First-principles data

r2SCAN+rVV10 predicts that a surface Ge atom (bonded to H and 2 Ge, and to Ga of the adsorbate; 0.1 Å above the adsorbate-free surface's top heavy atom) beside reacted GaCl3 (inserted into a surface Ge-Si bond) on H-terminated Si0.5Ge0.5(100)-(2×1) (one H per dimer atom) (surface coverage 0.82 nm⁻²) (remark: one random arrangement of the alloy; other products may be lower) has a d(Ge–H) of 1.55 Å, a min. Ge-Ge bond distance of 2.43 Å, a maximum Ge–Ge bond length of 2.44 Å and a Ge–Ga bond length to the adsorbate of 2.40 Å.